Simulation summary

LDA run on wurtzite Al0.67Sc0.33N containing 16.7 at.% boron relative to total cations, (0001) film, -3% biaxial strain, one Al24Sc16B8N48 SQS, lowest-barrier unconstrained switching path found, 48 f.u. (remark: not checked against measurements; the path passes a structure below both polar states) finished: switching barrier = 26.7 meV per formula unit
r²SCAN+rVV10 run on monoclinic HfO2, space group P21/c, with Si substituted on 6.25% of the cation sublattice, epitaxially strained to the (001) plane of the polar phase at +2% biaxial strain, in its own lowest-energy orientation, single Hf30Si2O64 SQS (remark: not checked against measurements) finished: theoretical band gap (counting any defect levels) = 4.74 eV
r²SCAN run on AlMo3 (Pm-3n, cubic), freestanding (100) thin film (t = 0.68 nm), 5-atomic-layer slab, Al/Mo termination on both surfaces, T = 300 K, transport along the higher-conductivity in-plane <100> direction (remark: not checked against measurements; magnetic here, unlike the bulk, perhaps spuriously; functionals differ widely on its moments) finished: ballistic conductance per width = 6.14 G₀/nm, ballistic conductance per cross-sectional area = 0.699 ×10¹⁵ S/m², ratio to the bulk's ballistic conductance per area = 1.21, ratio to the bulk's conductivity (at the same constant relaxation time) = 1.20, share of the ballistic conductance in the better-conducting spin channel = 50 %
LAK on r²SCAN geometries run on amorphous Ga-Zn-O with Ga:Zn = 5:1, Ga atom (bonded to 5 O; 3.94 Å from the defect) at an O vacancy holding one H (charge -1; as H on metal; the missing O was bonded to 2 Ga and 2 Zn; nearest metals Ga at 1.4 Å, Ga at 1.7 Å, Ga at 2.1 Å, Ga at 3.0 Å and Ga at 3.6 Å) (remark: such values missed their lab check; a learned potential made the glass; metals trap two of the electrons, and in HSE06 such forms are almost never as stable as charge +1; the sign means little, as η is near 1) finished: quadrupole coupling C_Q of ⁷¹Ga = 13.8 MHz
RPBE on r²SCAN+rVV10 geometries run on short-circuited metal-ferroelectric-metal capacitor of P4mm BaTiO3(001) with SrO-terminated SrRuO3(001) as the metal, 17 cation planes thick, ending in TiO2, cubic perovskite SrRuO3 strained to fit the film, abrupt single-domain model, with Al in place of all the outermost cations at its top interface, polarized toward the top interface, reached by spontaneous reversal from the opposite polarity (remark: not checked against measurements; sensitive to spin) finished: out-of-plane electric field in the film (negative if it opposes the polarization) = -0.2 MV/cm
r²SCAN+rVV10//rev-vdW-DF2 run on Al[MeC(NiPr)2](CH3)2 adsorbed on AlNi-terminated NiAl(110), iPr-amd: N,N'-diisopropylacetamidinate (remark: the same calculation in rev-vdW-DF2 missed its lab check on binding energies) finished: harmonic free energy of adsorption at 10 Pa (200 °C) = 0.56 eV, harmonic free energy of adsorption at 10 Pa (300 °C) = 0.85 eV, harmonic free energy of adsorption at 10 Pa (400 °C) = 1.14 eV
r²SCAN+rVV10 run on a free-standing (112) film of 8 cation layers cut from tetragonal (P42/nmc) Hf0.5Zr0.5O2, indexed on a 3.6 × 3.6 × 5.2 Å cell, Hf and Zr in alternate planes, with 3 NH3 taken up on each face per 37 Å² cell (remark: not checked against measurements; it may have no barrier to the lower form; rough, as the bare film leaves this phase; only metastable) finished: energy change from the bare film (per NH3 taken up, negative if favorable) = -0.980 eV
LAK on r²SCAN geometries run on In-Ga-Zn oxide (amorphous, 3:2:1 metal atomic ratio), O atom (bonded to 1 In, 1 Ga and 1 Zn at 1.81 to 2.13 Å), melt-quench model no. 2, without defects (remark: such values missed their lab check; a learned potential made the glass) finished: quadrupole coupling C_Q of ¹⁷O = -4.88 MHz
ωB97M-V/SMD//B3LYP-D4 run on first intermediate in the aqueous cleavage of the In-O bond of In(OH)F(H2O)-OIn(OH)2(H2O) (a cluster model of In2O3) by H2O2 (keeping its O-O bond), 3 further explicit waters, etchant at 1 mol/L, a path on which the metal first binds the new group; at this point: with the bond whole and a new group other than water on the metal finished: In-O Wiberg bond order (bond to the leaving group) = 0.36, intrinsic atomic orbital charge on the central In = 1.60 e, intrinsic atomic orbital charge on the leaving O = -0.89 e
r²SCAN+rVV10 run on freestanding ZrO2 membrane with (001) faces and 6 cation layers, derived from the centrosymmetric Pbcn polymorph, pristine surface, indexed using lattice parameters 5.0, 5.6 and 5.2 Å (remark: not checked against measurements) finished: energy of the crystal that it was cut from relative to the bulk monoclinic (P21/c) phase = 142.5 meV per cation
HSE run on an O vacancy near the interface of monoclinic HfO2(001) on amorphous SiO2, 0.2 Å into the monoclinic HfO2 from interface 1, total charge 0, reaction: the O vacancy + H2 → 2 H on its cations (remark: one path at one site in one model; not checked against measurements) finished: forward barrier = 0.82 eV, reverse barrier = 1.70 eV, reaction energy (final less initial state) = -0.88 eV
DD-RSH-CAM run on MgZn7Se8 (F-43m), Zr on Mg's site, an ordered alloy (remark: a further charge may be stable) finished: highest stable charge = 2 e, lowest stable charge = 0.00 e
RPBE-D3//r²SCAN+rVV10 run on GaMe3 adsorbed on Si(111), with one H on each top Si atom, adsorbed as the whole molecule, 0.87 per square nanometre (remark: not checked against measurements) finished: adsorption energy (negative if bound) = -0.36 eV
r²SCAN+rVV10 run on bare Mo(110), reaction ZnEt2 → ZnEt* + Et* (ZnEt2 = diethylzinc), 1.12 nm² cell (remark: this method missed its lab check on barriers; the saddle may be that of another motion) finished: activation barrier (from the adsorbed state) = 0.03 eV, transition-state energy (relative to the separated reactants) = -2.01 eV
rev-vdW-DF2//r²SCAN+rVV10 run on a-Si3N4 slab terminated by NH2 (4.3 nm⁻²) and NH (4.3 nm⁻²), tricarbonyl(cycloheptatriene)molybdenum adsorbed on a full inhibitor layer of butanal (bound by butanal → C4H8O*; 0.9 per nm²), 1.16 nm² surface unit cell (remark: not checked against measurements; one patch of a glass that a learned potential made; the slab has a lower form) finished: molecular adsorption energy (negative if bound) = -0.82 eV
rev-vdW-DF2 run on atomic N adlayer on W(110), 1.14 nm² surface supercell (remark: the surface itself rearranges) finished: work function (14.9 per nm²) = 6.07 eV, mean Bader charge per adsorbate (14.9 per nm²) = -1.26 e, work function (15.8 per nm²) = 6.07 eV, mean Bader charge per adsorbate (15.8 per nm²) = -1.26 e